Pb3CdSSe3 (space group R3m), -2% biaxial strain in the (0001) plane
functional: DFT (PBE)
calculated smallest direct gap: 0.486 eV

NbNiSi (space group F-43m), at 4.5 GPa
functional: DFT (LDA)
density of states within about 0.2 eV of the Fermi level: 0.875 states/eV per atom
mean Fermi velocity: 3.307 10⁵ m/s

Au2CsLi (space group P4/mmm), at 2 GPa
functional: DFT (PBEsol)
lattice constant a: 3.344 Å
lattice constant c: 7.923 Å
density: 10.00 g/cm³
mean distance to the nearest neighbour: 2.898 Å
mean distance from the Cs site to its 12 nearest neighbours: 3.438 Å

CoLi2Mn3O8 (space group R-3m), +2% uniaxial strain along [11-20]
functional: DFT (PBE)
volume: 9.7 Å³/atom

KLaO6Ru2 (space group I-42m), +1.5% biaxial strain in the (001) plane
functional: DFT (r2SCAN)
volume: 12.4 Å³/atom

cristobalite-type BPO4 (space group I-4), +1% uniaxial strain along [100]
functional: DFT (PBE)
calculated band gap: 7.23 eV

MgO3Zn2 (space group P3m1), -2.4% biaxial strain in the (0001) plane
functional: DFT (PBEsol)
mean electron effective mass: 0.23 m_e

GeSnTe4, nanosheet
functional: DFT (PBE)
work function: 5.05 eV